DFT results

When an atomically thin sheet of GeI4Mg is calculated with HSE06 hybrid DFT, the computed Eg (direct) is 3.299 eV.